Calculated properties

the gas-phase protolysis TaH3Cp2 + N2H4 → TaH2(NH2NH)Cp2 + H2 by ωB97X-D3(BJ) → r(Ta–N) for the bond formed in the first product 2.06 Å, MBO(Ta–N) for the new bond in the first product 1.19, Hirshfeld partial charge on the Ta atom of the first product 0.39 e, length of the new H-H bond in the second product 0.76 Å, Mayer bond order (MBO) of the H–H bond formed in the second product 1.00